Within RPBE//rev-vdW-DF2, the dissociation of adsorbed CH3CH2OH into adsorbed CH3CH2O and H on PF3-precovered Rh(111) (3.0 PF3 per nm²) (A = 1.01 nm²) (remark: not checked against measurements) is found to have a reaction energy for separately adsorbed reactants and products of -0.01 eV. Within r2SCAN+rVV10//rev-vdW-DF2, the reaction Ir(MeCp)(cod)* + O* → Ir(cod)* + cyclo[C(CH3)CH(O)CHCHCH]* on Ir(100) (cod: 1,5-cyclooctadiene) (remark: this method puts whole depositions too far uphill) is found to have a reaction energy for separately adsorbed reactants and products of -3.63 eV.